Simulation summary

When a neutral hydrogen-site vacancy (VH) in Ni2H (P-3m1) (27-atom supercell, Ni-rich conditions) is calculated with DFT (LDA) (remark: doubtful: it includes the strain energy of another functional's geometry), the formation enthalpy is 0.35 eV.

Experiment gives Mn3Ga (tetragonal, I4/mmm) a density of 7184 kg/m³ (300 K, from X-ray cell). When Mn3Ga (Pm-3m) is calculated with DFT-PBEsol, the lattice parameter along the a axis is 3.582 Å, the density is 8.477 g/cm^3, the mean nearest-neighbour distance is 2.533 Å and the average distance from Ga to its 12 nearest neighbors is 2.533 Å.